[HSEsol] ordered Ga₀.₂Al₀.₈P₀.₂As₀.₈ (100) surface [#44], 8.0 Å thick: calculated band gap = 1.9 eV
[LDA] PdNi2Si2 [P4/mbm]: density of states within about 0.4 eV of the Fermi level = 0.184 states/eV per atom
[HISS+SOC] Ru₂ZnAl₃ (101) surface [#123], 11.7 Å thick: density of states within about 0.2 eV of the Fermi level = 0.171 states/eV per atom
[r²SCAN] Ta₂Mn₃Ni [#166]: lattice constant a = 4.677 Å, lattice constant c = 12.12 Å, density = 12.70 g/cm³, mean distance to the nearest neighbour = 2.493 Å, mean distance from Mn to its 6 nearest neighbours = 2.369 Å
[PBEsol] MnFeSi₂ [#123]: density of states within about 0.4 eV of the Fermi level = 0.725 states/eV per atom
[r²SCAN] Hf₄NbN₄ [#87], neutral vacancy on the Hf sublattice (VHf), 36-atom simulation cell: mean outward shift of the defect site's first shell of neighbours = 0.070 Å, largest shift of a host atom = 0.102 Å
[r²SCAN] Sc₃Ag₂Ga₄ (110) surface [#12], 11.8 Å thick: surface energy = 1.3 J/m²
[PET-MAD-S 1.6 (machine-learned potential)] Sr₃In₂Sn₂ [#71]: shear modulus (Hill average) = 22.27 GPa, Young's modulus (Hill average) = 55.07 GPa, Poisson's ratio (Hill average) = 0.236, longitudinal speed of sound in a polycrystal = 3.557 km/s, transverse speed of sound in a polycrystal = 2.090 km/s, elastic Debye temperature = 213.0 K
[HSE06] ScIrGa (001) surface [#62], 15.0 Å thick: density of states within about 0.2 eV of the Fermi level = 0.415 states/eV per atom
[r²SCAN] Ge₂SeO₃ [#4]: mean electron effective mass = 0.41 electron masses
[HSEsol] K₂MgSnTe₄ [#121], neutral vacancy on the K sublattice (VK), 32-atom simulation cell (remark: doubtful): net spin moment of the cell = 1 μB
[HISS] Ca₂CrPO₇ [#8] (remark: doubtful): calculated widest gap near the Fermi level = 3.358 eV
[PBEsol] Mg2AgInS4 [Cm]: formation energy = -0.9 eV per atom
[LDA] VSnS₄ [#31]: density of states within about 0.4 eV of the Fermi level = 0.507 states/eV per atom, spin polarisation near the Fermi level = 53.10 %, largest spin moment on one atom = 0.974 μB
[PBEsol] MgAg₂SnSe₄ [#82], Pb substituting for Sn (PbSn), 1 out of 4: calculated widest gap near the Fermi level = 0.508 eV, calculated gap between filled and empty levels = 0.000 eV
[HISS] NbAu2 [P6/mmm], (11-20) surface, 9.2 Å film (remark: doubtful: it includes the strain energy of another functional's geometry): surface energy = 2.1 J/m²
[HSE06] Sr2Pd4PSb3 [P-4m2], Sn substituting for Sb (4-fold site), 1 in 12: density of states within about 0.4 eV of the Fermi level = 0.407 states/eV per atom
[r²SCAN] ordered Ta₂CSe₀.₅S₁.₅ [#6] (remark: doubtful: it includes the strain energy of another functional's geometry): formation energy = -1.0 eV per atom
[HSE06] NbRu₂RhAl₂ (110) surface [#99], 8.6 Å thick (remark: doubtful: it includes the strain energy of another functional's geometry): surface energy = 2.3 J/m²
[r²SCAN] Mg₃RhPt₂In₃ [#157], neutral Pt-on-Rh antisite (PtRh), 54-atom simulation cell: density of states within about 0.4 eV of the Fermi level = 0.408 states/eV per atom
[r²SCAN] Y₃MnAlPS₆ [#1], near pair (remark: not the ground state): net spin moment of the cell = 8 μB, largest spin moment on one atom = 3.864 μB, interaction energy of the pair (negative for attraction) = 0.670 eV
[MACE-MPA-0 (machine-learned potential)] Ba5Zn4Ga [P4/mmm]: lowest optical phonon at the zone centre (negative if imaginary) = 29.19 cm⁻¹
[vdW-DF2] ordered SnS₁.₈Se₀.₂ [#156], In substituting for Sn (InSn) (site 5 of 5), 1 out of 15 (remark: doubtful: it includes the strain energy of another functional's geometry): substitution energy = 0.5 eV
[PBEsol+DMFT] Cr2O3 [Immm] (remark: not the ground state): largest lasting moment of a d shell in the paramagnet = 2.902 μB, largest instantaneous moment of a d shell = 3.042 μB